Formula  Space group  System  Theory  Longest Mo–neighbour distance in the first coordination sphere [angstrom]  Strain component in the direction normal to (100) [%]
Mo6 Nb1 Ta5  Immm  biaxial ε_∥ = -3%, (100) plane  r2SCAN meta-GGA  2.829  3.401